At the HISS level, a (110)-oriented surface of tetragonal Ga<sub>2</sub>GeBi (space group I-42d, no. 122) (film 8.5 angstroms in thickness) shows a work function of 4.0 eV. According to MS1, the neutral Ta vacancy (VTa) (next to 3 N and 3 O) in monoclinic SrTaNO<sub>2</sub> (space group Pm, no. 6) (30-atom supercell) has a net spin moment of the cell of 1 μB and a largest spin moment on one atom of 0.323 μB. According to r2SCAN+rVV10, SnGeIn4Te8 (space group C2/m) has a density of states within about 0.4 eV of the Fermi level of 0.247 states/eV per atom. According to hybrid DFT (HSE06), rhombohedral Sn<sub>3</sub>CuAg<sub>2</sub> (space group R-3c, no. 167) has a density of states within about 0.4 eV of the Fermi level of 0.326 states/eV per atom and an energy of mixing from SnCu and SnAg in the P63/mmc structure of 24.06 meV/atom. According to DFT (r2SCAN), a (110)-oriented surface of cubic Mn<sub>2</sub>ZnGa (space group Fm-3m, no. 225) (film 8.3 angstroms in thickness) has a net moment of 1.9 μB per atom. According to hybrid DFT (HSE06), a neutral In interstitial (In<sub>i</sub>) in monoclinic In<sub>4</sub>Ga<sub>2</sub>AlP<sub>7</sub> (space group Cm, no. 8) (42-atom supercell) has a calculated widest gap near the Fermi level of 0.880 eV and a calculated gap between filled and empty levels of 0.000 eV. According to DFT (r2SCAN), Ga incorporated on the Co sublattice (GaCo) in cubic RhCoAl<sub>2</sub> (space group Fm-3m, no. 225) (site fraction 1/8) has a substitution energy of 2.1 eV. According to DFT (PBEsol), a (101) film of Co<sub>2</sub>PtNi<sub>2</sub>Al<sub>5</sub> (about 8 Å thick, orientation given in the ordered crystal's axes, with silicon in place of the outermost aluminum) has a mean distance to the nearest neighbour of 2.420 Å, a height between the outermost atoms of 7.914 Å and a distance from a replaced site to the nearest atom of the rest of the film of 2.344 Å.